r²SCAN run on interstitial H in loosely packed, low-density amorphous InGaZnO4 (5.24 g/cm³), charge 0, H coordinated by Zn at 1.77 Å and In at 2.38 Å, nearest-neighbour O of H at 2.29 Å (remark: a learned potential made the glass) finished: Bader charge of H = -0.18 e